- RbPb$_{2}$Cl$_{5}$ [P2$_{1}$/c, monoclinic]: DFT (LDA) theoretical band gap 3.42 eV [observed: band gap = 4.83 eV (monoclinic)]
- NdAlO3 [R-3c]: PBE0 (remark: 4f levels left out) theoretical band gap 6.58 eV